First-principles data

## Cs4TeSeS4 in Cm, no. 8
PET-OMat-S (machine-learned potential) results
E_f: -0.85 eV/atom

## Ba3AlO in Pm-3m, no. 221
DFT (PBEsol) results
E_f: -1.11 eV/atom

## MgSiF6 (magnesium hexafluorosilicate) in R-3, no. 148
r2SCAN meta-GGA results
E_f: -3.61 eV/atom

## double perovskite Ba2LuSbO6
r2SCAN meta-GGA results
E_f: -2.96 eV/atom

## TaPt2 in Immm, no. 71
r2SCAN+SOC results
E_f: -0.77 eV/atom

## InAl3Sb4 in Cm, no. 8
optB86b-vdW results
remark: doubtful: it includes the strain energy of another functional's geometry
E_f: -0.13 eV/atom

## Sc3Co6CdIn2 in C2/m, no. 12
DFT-LDA results
remark: doubtful: it includes the strain energy of another functional's geometry
E_f: -0.16 eV/atom

## Ba2Mg2Bi2O in P63/mmc
r2SCAN meta-GGA results
E_f: -1.50 eV/atom